DFT results

r2SCAN with HSE06 band edges gives N on O's site in Hf7TiO16 (P1) (site 1a at 0.88 0.13 0.76) (remark: further charges may be stable) an emission width at 300 K (electron capture at charge 0) of 0.68 eV.
hybrid DFT (HSE06) predicts that a random alloy of Sb2S0.75Se2.25 (Pnma) has a calculated band gap of 1.55 eV.
DFT (r2SCAN) gives a (001)-oriented GaCo5Y5 surface (Cmcm) (top layer YCo, then YCo and Y) a work function of 3.15 eV.
DFT (r2SCAN) predicts that the neutral Ga vacancy (V(Ga)) in GaHf5Sb3 (P63/mcm) (Ga-rich) has a unrelaxed formation energy of 1.78 eV.
r2SCAN+rVV10 with HSE06 band edges predicts that the Ac vacancy (V(Ac)) in Ac3Si2S8I (C2/c) (site 8f at 0.2 0.38 0.68, in the growth that favours it most) (remark: further charges may be stable) has a formation energy with Fermi level in mid gap of 1.14 eV.
hybrid DFT (HSE06) gives Sb substituting for W (Sb(W)) in 2H-WSe2 a transition level above valence band (0/-1) of 0.55 eV and a transition level below conduction band (0/-1) of 0.97 eV.
r2SCAN+rVV10 with HSE06 band edges gives Br substituting for Se (Br(Se)) in AsSe2 (C2) (site 4c at 0.17 0.79 0.85) a zero phonon line (hole capture at charge 0) of 0.99 eV, a relaxation energy (hole capture at charge 0) of 0.65 eV, a mean phonon energy (hole capture at charge 0) of 11 meV, a lower bound on the Huang Rhys factor (hole capture at charge 0) of 58.0 and a classical barrier to nonradiative capture (hole capture at charge 0) of 0.04 eV.
r2SCAN with HSE06 band edges gives a Ba-on-Zn antisite defect (Ba(Zn)) in BaZn2As2O8 (P21/c) (site 4e at 0.43 0.08 0.72) a zero phonon line (electron capture at charge +1) of 4.02 eV, a relaxation energy (electron capture at charge +1) of 1.33 eV, a mean phonon energy (electron capture at charge +1) of 54 meV, a lower bound on the Huang Rhys factor (electron capture at charge +1) of 24.9, a classical barrier to nonradiative capture (electron capture at charge +1) of 1.35 eV and an emission peak if radiative (electron capture at charge +1) of 2.69 eV.
hybrid DFT (HSE06) gives a pair made of F substituting for O and Hf substituting for Si (F(O)–Hf(Si)) in alpha-quartz SiO2 (P3221) a binding energy (positive if they attract) (Fermi level at the valence band's top) of 0.95 eV, a binding energy (positive if they attract) (Fermi level at mid-gap) of 0.95 eV and a binding energy (positive if they attract) (Fermi level at the conduction band's bottom) of 0.96 eV.
r2SCAN with HSE06 band edges gives an O interstitial (O(i)) in CdAg2O4 (I41/a) a unpaired electrons (charge +1) of 1 and a unpaired electrons (charge 0) of 0.00.
DFT (r2SCAN) predicts that a random substitutional alloy of CrxMn1−xAs (x = 0.5) (P63/mmc) has a mixing energy of -0.4 meV/atom, an interaction parameter of -0.003 eV per shared site, a net spin moment of 1.70 μB/atom, a density of 6.17 g/cm³ and a volume above Vegard's law of 1.5 %.
r2SCAN with HSE06 band edges predicts that S substituting for F (S(F)) in hexagonal MgRbF3 (P63/mmc) (site 12k at 0.17 0.33 0.58) has a zero phonon line (hole capture at charge -1) of 5.23 eV, a relaxation energy (hole capture at charge -1) of 1.10 eV, a mean phonon energy (hole capture at charge -1) of 54 meV, a lower bound on the Huang Rhys factor (hole capture at charge -1) of 20.4, a classical barrier to nonradiative capture (hole capture at charge -1) of 3.91 eV and an emission peak if radiative (hole capture at charge -1) of 4.14 eV.
r2SCAN with HSE06 band edges gives Ge vacancy in Be2GeSiAs4 (I-4) a transition level above valence band (+1/0) of 0.37 eV, a transition level below conduction band (+1/0) of 0.89 eV, a transition level above valence band (0/-2) of 1.12 eV and a transition level below conduction band (0/-2) of 0.13 eV.
r2SCAN+rVV10 predicts that a (0001)-oriented PtS2 surface (R-3m) (top layer S, then Pt, from the bulk band edges) has an electron affinity of 4.90 eV.
r2SCAN+U predicts that a (010)-oriented Co3BaO6 surface (C2/m) (top layer CoO2, then BaCoO2, from the bulk band edges) has an electron affinity of 4.30 eV.
DFT (r2SCAN) predicts that Co2Sr2O5 (Cc) has a magnetic moment of 0.00 μB/atom.
hybrid DFT (HSE06) predicts that a (10-12)-oriented MoN2 surface (P-6m2) (top layer N, then MoN, from the bulk band edges) has an ionization potential of 5.58 eV.
r2SCAN with HSE06 band edges gives Al on Li's site in Li5AlO4 (Pbca) (site 8c at 0.1 0.14 0.13, in the growth that favours it most) (remark: further charges may be stable) a formation energy with Fermi level in mid gap of -0.01 eV.
DFT (r2SCAN) predicts that a (100)-oriented Zn3AgBa4 surface (Pmm2) (top layer Ba2AgZn, then Ba2Zn2) has a work function of 2.60 eV.
hybrid DFT (HSE06) gives a (010)-oriented Cr2BaO7 surface (C2/c) (top layer 2 O, then 2 O and Cr2O2, from the bulk band edges) an ionization potential of 9.33 eV.
r2SCAN with HSE06 band edges predicts that Ba vacancy in BaSr3O4 (Cmmm) (in the growth that favours it most) (remark: further charges may be stable) has a formation energy with Fermi level in mid gap of 0.39 eV.
hybrid DFT (HSE06) gives a pair made of Ca substituting for Al and Ca substituting for Al (Ca(Al)–Ca(Al)) in α-Al2O3 (remark: shallow levels aren't counted) a lowest stable charge of -2 e.
r2SCAN with HSE06 band edges predicts that Sc substituting for Mg (Sc(Mg)) in MgLi2Br4 (Cmmm) has a transition level above valence band (+1/0) of 4.09 eV and a transition level below conduction band (+1/0) of 1.71 eV.
DFT (r2SCAN) predicts that a (001)-oriented AlFe2B2 MAB phase surface (top layer a half-occupied layer of AlB2, then 2 Fe) has a surface energy of 3.21 J/m2.